Calculated properties

a mean-field microkinetic model on RPBE//rev-vdW-DF2 (worse than guessing on published processes) run on Ni₂Al₃ film grown by thermal ALD from sequential Ni(PF₃)₄ and AlH(CH₃)₂ exposures, in that order, on Al-terminated Ni₂Al₃(10-11), doses: 10 Pa for 2 s then 100 Pa for 10 s, with 5 s purges (remark: this model missed its lab check; the cycles deposit an excess of the co-reactant's metal, with solid Al4C3 favoured; the co-reactant alone keeps depositing its own metal; not yet steady) finished: net Al atom uptake per ALD cycle at 200 °C = 34000 atoms/nm², net Ni atom uptake per ALD cycle at 200 °C = 0.00 atoms/nm²
a mean-field microkinetic model on optB88-vdW//rev-vdW-DF2 (worse than guessing on published processes) run on thermal ALD of CuAl on Al/Cu-terminated η2-CuAl(001) (axes b < c < a) from Cu(hfac)(cod), then Al(CH3)3, then H2, doses: 10 Pa for 2 s then 100 Pa for 10 s then 100 Pa for 10 s, with 5 s purges, cod: 1,5-cyclooctadiene, hfac: hexafluoroacetylacetonate (remark: this model missed its lab check; the precursor already loosens a ligand as it lands; the model has no sink for the precursor's carbon, so any that stays limits growth; saturation is unsure, as dense layers rebuild the surface; no growth of CuAl, with solid Al2O3 favoured; that may be false, as this functional puts deposition too far uphill) finished: net Al atom uptake per ALD cycle at 100 °C = 0.00 atoms/nm², net Cu atom uptake per ALD cycle at 100 °C = 0.00 atoms/nm², net Al atom uptake per ALD cycle at 200 °C = 0.00 atoms/nm², net Cu atom uptake per ALD cycle at 200 °C = 0.00 atoms/nm²
a mean-field microkinetic model on RPBE//rev-vdW-DF2 (worse than guessing on published processes) run on thermal ALD of TiAl on Al-terminated γ-TiAl(110) from Ti(CH3CH(CH3)O)4, then Al(C2H5)3, doses: 10 Pa for 2 s then 100 Pa for 10 s, with 5 s purges (remark: this model missed its lab check; the model has no sink for the precursor's carbon, so any that stays limits growth; saturation is unsure, as dense layers rebuild the surface; no growth of TiAl, with solid TiC favoured; that may be false, as this functional puts deposition too far uphill) finished: net Al atom uptake per ALD cycle at 100 °C = 0.00 atoms/nm², net Ti atom uptake per ALD cycle at 100 °C = 0.00 atoms/nm²
a mean-field microkinetic model on r²SCAN+rVV10//rev-vdW-DF2 (worse than guessing on published processes) run on thermal ALD of RuAl on Al/Ru-terminated RuAl(110) from [RuCl2(CO)3]2, then Al(CH3CH(CH2)CH3)3, doses: 10 Pa for 2 s then 100 Pa for 10 s, with 5 s purges (remark: this model missed its lab check; growth from the precursor alone may be false; the model has no sink for the precursor's carbon, so any that stays limits growth; the slab's lower magnetic state isn't used; no growth of RuAl, with solid Al2O3 favoured; that may be false, as this functional puts deposition too far uphill; not yet steady) finished: net Al atom uptake per ALD cycle at 100 °C = 0.056 atoms/nm², net Ru atom uptake per ALD cycle at 100 °C = 0.056 atoms/nm²
a mean-field microkinetic model on rev-vdW-DF2 (worse than guessing on published processes) run on thermal ALD of CuAl2 on Al/Cu-terminated θ-CuAl2(101) from Cu(hfac)(cod), then Al(CH3CH(CH2)CH3)3, doses: 10 Pa for 2 s then 100 Pa for 10 s, with 5 s purges, cod: 1,5-cyclooctadiene, hfac: hexafluoroacetylacetonate (remark: this model missed its lab check; the precursor already loosens a ligand as it lands; the model has no sink for the precursor's carbon, so any that stays limits growth; saturation is unsure, as dense layers rebuild the surface; no growth of CuAl2, with solid AlF3 favoured; that may be false, as this functional puts deposition too far uphill; the co-reactant alone keeps depositing its own metal) finished: net Al atom uptake per ALD cycle at 100 °C = 0.00 atoms/nm², net Cu atom uptake per ALD cycle at 100 °C = 0.00 atoms/nm²